Ac2 N2 Se1 (C2/c) | r²SCAN shifted to the HSE06 gap | n(589 nm) nearly ⊥ bc: 2.83 | refractive index at 589 nm for light polarized along b: 2.87 | n(589 nm) at 7° from c: 3.00
F6 K1 Rb2 Ru1 (C2/m) | r²SCAN shifted to the HSE06 gap | index of refraction at 47° to the a-axis for a wavelength of 589 nm: 1.50 | refractive index at 589 nm for light polarized along b: 1.51 | n(589 nm) at 12° from c: 1.51
Cs2Ag2Ni(SCN)6·2H2O (P2_1/c) | r²SCAN+rVV10 shifted to the HSE06 gap | index of refraction at 28° to the a-axis for a wavelength of 589 nm: 1.72 | n(589 nm) at 23° from c: 1.91 | refractive index at 589 nm for light polarized along b: 2.02
F4 Ti1 (Pnma) | r²SCAN+rVV10 shifted to the HSE06 gap | real part of the refractive index for E ∥ a at 589 nm: 1.66 | refractive index at 589 nm for light polarized along b: 1.53 | refractive index at 589 nm for light polarized along c: 1.66
C11H21NO4 (P21) | r²SCAN+rVV10 shifted to the HSE06 gap | index of refraction at 9° to the a-axis for a wavelength of 589 nm: 1.58 | refractive index at 589 nm for light polarized along b: 1.61 | n (λ = 589 nm, E nearly ⊥ ab): 1.61
Bi2 O4 Pd1 (P4/ncc) | r²SCAN shifted to the HSE06 gap | n⊥c (λ = 589 nm): 2.52 | refractive index at 589 nm for light polarized along c: 2.57
Bi2CoSnO6 (P21/c) | r²SCAN+U shifted to the HSE06 gap | refractive index at 589 nm for light polarized along b: 2.43 | refractive index at 589 nm for light polarized along c: 2.47 | refractive index along a* (λ = 589 nm): 2.48
LuBr2Cl (C2/m) | r²SCAN+rVV10 shifted to the HSE06 gap | n(589 nm) at 40° from c: 1.85 | refractive index at 589 nm for light polarized along b: 1.87 | index of refraction at 20° to the a-axis for a wavelength of 589 nm: 1.90
As1 Br1 S1 (P2_1/c) | r²SCAN+rVV10 shifted to the HSE06 gap | index of refraction at 3° to the a-axis for a wavelength of 589 nm: 2.45 | refractive index at 589 nm for light polarized along b: 2.79 | n (λ = 589 nm, E nearly ⊥ ab): 2.81
Co(H2PO2)Cl·H2O (Pbca) | r²SCAN+U+rVV10 shifted to the HSE06 gap | real part of the refractive index for E ∥ a at 589 nm: 1.74 | refractive index at 589 nm for light polarized along b: 1.68 | refractive index at 589 nm for light polarized along c: 1.70
α-Hg2MoO4 | r²SCAN+rVV10 shifted to the HSE06 gap | refractive index at 589 nm for light polarized along b: 2.47 | index of refraction at 29° to the a-axis for a wavelength of 589 nm: 2.68 | n(589 nm) at 54° from c: 3.08
C7H8O2 (P2_1/c) | r²SCAN+rVV10 shifted to the HSE06 gap | n (λ = 589 nm, E nearly ⊥ ab): 1.58 | index of refraction at 4° to the a-axis for a wavelength of 589 nm: 1.67 | refractive index at 589 nm for light polarized along b: 1.72